Computed values

Task: estimate the DFT-r2SCAN result for orthorhombic Sc₂ZrN₂ (Immm).
Answer: density of states within about 0.2 eV of the Fermi level 0.505 states/eV per atom, Drude plasma energy (mean over directions) 4.079 eV and resistivity times mean free path, ρλ (mean over directions) 13.61 10⁻¹⁶ Ω m²